Sr₄MgAg (P4/mmm) | MACE-MPA-0 (machine-learned potential) (remark: without LO-TO splitting) | ω_max(Γ): 155 cm-1
Na₂InGaH₄ (Amm2), +2.4% uniaxial strain along [001] | DSH | calculated band gap: 1.8 eV
Ni₂CuIn (P4/mmm) | DFT (LDA) | θ_D^el: 397.0 K
Na₂ScSbTe₄ (P2/m) | MACE-MPA-0 (machine-learned potential) | incompressibility: 28 GPa
SnCuGe (F4̄3m) | PET-OMat-S (machine-learned potential) | incompressibility: 75 GPa
Rb₂MnCl₅Br (I4mm) | DFT-r2SCAN | calculated band gap: 1.0 eV
LiFePb2O6 (R3) | MACE-MPA-0 (machine-learned potential) | lowest Γ-point phonon frequency excluding acoustic modes (imaginary reported as negative): 97.20 cm-1
MnCo2Ge (Fm-3m), +0.8% uniaxial strain along [111] | WC | magnetization M: 1.3 Bohr magnetons per atom; vs observed: unstrained MnCo2Ge (Fm-3m): saturation moment per atom = 1.27 μB (magnetisation measurement)
Ti₂Ge (Fmmm) | PET-OMat-S (machine-learned potential) | volume per atom: 16 A^3/atom
Pd₅In (P6̄2m) | vdW-DF3-opt1 | N(E) within ~0.2 eV of E_F: 0.804 states/eV per atom
B₇NP₆ (I4̄m2) | DFT-PBEsol | lowest Γ-point phonon frequency excluding acoustic modes (imaginary reported as negative): 107.0 cm-1
NaLi₃Be₂TeS₃ (Cm) | DFT-r2SCAN | hole conductivity effective mass (directional harmonic mean): 0.782 m_e | frequency of the highest optical mode at Γ in the computed cell: 602.8 cm-1
TiIrBi (F-43m) | DFT-HSE06 | calculated band gap: 1.5 eV
Cu₂Si (Fm3̄m), on the lattice of Cu2Ge | DFT-HSE06 (remark: without LO-TO splitting) | ω_max(Γ): 271 cm-1
Zn₃CoN (P4/mmm) | SevenNet-0 (machine-learned potential) | arithmetic mean of the Voigt and Reuss shear moduli: 20.80 GPa | polycrystalline Young's modulus (Hill): 59.04 GPa | elastic modulus C11: 165.6 GPa | elastic modulus C12: 70.33 GPa | elastic modulus C13: 102.6 GPa | elastic modulus C33: 250.2 GPa
2H-tungsten disulfide (P6₃/mmc), at 4.5 GPa | r²SCAN+D3(BJ) | volume change: -6.580 %